Simulation summary

crystal	symmetry	case	method	a [Å]	lattice constant c [Å]	crystal density [g/cm^3]	average distance from each atom to its closest neighbor [Å]
CoPd3Pt3	R3m	alternating spin-up and spin-down (0001) planes	DFT (PBEsol)	2.720	46.73	16.02	2.663
LiTaO2	P63/mmc	-	r2SCAN meta-GGA	2.894	10.47	9.612	2.114